DFT results

* uncovered (111) face of iridium, gain peak (mostly the antisymmetric C-H stretch of CH3 bonded to Pt) in the infrared difference spectrum (after less before, reacting groups only, field normal to the surface, 20 cm-1 line width) of the step Pt(MeCp)Me3 → C9H15Pt* + H* (Pt(MeCp)Me3 dissociates at a C-H bond of the ring's methyl), 1.0 nm² cell: r2SCAN+rVV10 (remark: not checked against measurements; the product may have lower forms) increase in infrared intensity per cell (equivalent single line of the same height) 26 km/mol
* β-Si3N4(0001) with 6.0 NH2 and 6.0 NH per nm², gain peak (mostly the bend of NH bonded to two Si; the higher in wavenumber of 2 such) in the infrared difference spectrum (after less before, reacting groups only, field normal to the surface, 20 cm-1 line width) of the step N-H* + SiHCl3 → N-SiHCl2* + HCl, 1.5 nm² cell: r2SCAN+rVV10 (remark: not checked against measurements; the product may have lower forms) increase in infrared intensity per cell (equivalent single line of the same height) 92 km/mol
* bare Si(001)-2×1, gain peak (mostly the Si-H stretch of SiH2 bonded to two Si) in the infrared difference spectrum (after less before, reacting groups only, field normal to the surface, 20 cm-1 line width) of the step Si2H6(g) → Si2H5* + H* (at the two atoms of one dimer (bare Si and bare Si)), 2.4 nm² cell: r2SCAN+rVV10 (remark: not checked against measurements; the product may have lower forms) increase in infrared intensity per cell (equivalent single line of the same height) 8.2 km/mol
* hydroxylated α-cristobalite SiO₂(101) (single silanols, 4.9 OH/nm²), gain peak (mostly the symmetric C-H stretch of CH3 bonded to N) in the infrared difference spectrum (after less before, reacting groups only, field normal to the surface, 20 cm-1 line width) of the step Zr-O-H* + Hf(NMe2)4 → Zr-O-Hf(NMe2)3* + HNMe2 (earlier: ZrCl4 binds at O-H and loses Cl as HCl, then H2O replaces the grafted group's Cl with OH, releasing HCl (three times)), 1.6 nm² cell: r2SCAN+rVV10 (remark: not checked against measurements; the product may have lower forms) increase in infrared intensity per cell (equivalent single line of the same height) 180 km/mol
* 2×1-reconstructed (100) face of germanium with each row consisting of identically oriented SH–Ge–Ge–H dimers, gain peak (mostly the rock of CH3 bonded to N; the 2nd highest in wavenumber of 3 such) in the infrared difference spectrum (after less before, reacting groups only, field normal to the surface, 20 cm-1 line width) of the step S-H* + Hf(NMe2)4 → S-Hf(NMe2)3* + HNMe2, 1.3 nm² cell: r2SCAN+rVV10 (remark: not checked against measurements; the product may have lower forms) increase in infrared intensity per cell (equivalent single line of the same height) 5.4 km/mol
* bare Al(111), gain peak (mostly the C-H stretch of CH3 bonded to N; the lower in wavenumber of 2 such) in the infrared difference spectrum (after less before, reacting groups only, field normal to the surface, 20 cm-1 line width) of the step SiMe3(NMe2) → SiMe3* + NMe2*, 1.1 nm² cell: r2SCAN+rVV10 (remark: not checked against measurements; the product may have lower forms) increase in infrared intensity per cell (equivalent single line of the same height) 23 km/mol
* uncovered (110) face of molybdenum, gain peak (mostly the C-H stretch of CH3 bonded to C) in the infrared difference spectrum (after less before, reacting groups only, field normal to the surface, 20 cm-1 line width) of the step Pt(MeCp)Me3 → Pt(MeCp)Me2* + Me*, 1.1 nm² cell: r2SCAN+rVV10 (remark: not checked against measurements; other bonds also changed, which the equation doesn't show; the product may have lower forms) increase in infrared intensity per cell (equivalent single line of the same height) 2.7 km/mol
* bare InAs(110), gain peak (mostly the umbrella of CH3 bonded to N) in the infrared difference spectrum (after less before, reacting groups only, field normal to the surface, 20 cm-1 line width) of the step SiMe3(NMe2) → SiMe3* + NMe2*, 1.6 nm² cell: r2SCAN+rVV10 (remark: not checked against measurements; the product may have lower forms) increase in infrared intensity per cell (equivalent single line of the same height) 7.5 km/mol
* OH-terminated α-Al₂O₃(1-102) with 4.1 terminal OH nm⁻² and 4.1 bridging OH nm⁻², gain peak (mostly the O-H stretch of hydrogen-bonded OH bonded to three Al; the 2nd highest in wavenumber of 3 such) in the infrared difference spectrum (after less before, reacting groups only, field normal to the surface, 20 cm-1 line width) of the step O-H* + SiMe3(NMe2) → O-SiMe3* + HNMe2, 1.2 nm² cell: r2SCAN+rVV10 (remark: not checked against measurements; the product may have lower forms) increase in infrared intensity per cell (equivalent single line of the same height) 79 km/mol
* amorphous HfO2 with 6.7 OH per nm², gain peak (mostly the O-H stretch of OH bonded to two Hf) in the infrared difference spectrum (after less before, reacting groups only, field normal to the surface, 20 cm-1 line width) of the step O-H* + O-HfCl3* → (O)2HfCl2* + HCl (earlier: HfCl4 binds at O-H and loses Cl as HCl), 1.2 nm² cell: r2SCAN+rVV10 (remark: not checked against measurements; one small patch, and a learned potential made the glass; the product may have lower forms) increase in infrared intensity per cell (equivalent single line of the same height) 20 km/mol
* AlN(10-10) fully covered with Al–NH₂ and N–H groups (one adsorbate per top-layer Al or N), gain peak (mostly the antisymmetric deformation of CH3 bonded to N; the lower in wavenumber of 2 such) in the infrared difference spectrum (after less before, reacting groups only, field normal to the surface, 20 cm-1 line width) of the step N-H* + Hf(NMe2)4 → N-Hf(NMe2)3* + HNMe2, 0.9 nm² cell: r2SCAN+rVV10 (remark: not checked against measurements; noisy force constants; the product may have lower forms) increase in infrared intensity per cell (equivalent single line of the same height) 4.8 km/mol
* uncovered (110) face of tungsten, gain peak (mostly the bend of NH bonded to C and two W; the lower in wavenumber of 2 such) in the infrared difference spectrum (after less before, reacting groups only, field normal to the surface, 20 cm-1 line width) of the step aniline → NHPh* + H* (aniline dissociates at a bond to H), 1.1 nm² cell: r2SCAN+rVV10 (remark: not checked against measurements; the product may have lower forms) increase in infrared intensity per cell (equivalent single line of the same height) 1.8 km/mol
* Ru(0001) with 0.25 ML of O in hcp hollows, (2×2), gain peak (mostly the umbrella of CH3 bonded to Pt; the higher in wavenumber of 2 such) in the infrared difference spectrum (after less before, reacting groups only, field normal to the surface, 20 cm-1 line width) of the step Pt(MeCp)Me3 → C9H15Pt* + H* (Pt(MeCp)Me3 dissociates at a C-H bond of the ring's methyl), 1.0 nm² cell: r2SCAN+rVV10 (remark: not checked against measurements; the product may have lower forms) increase in infrared intensity per cell (equivalent single line of the same height) 31 km/mol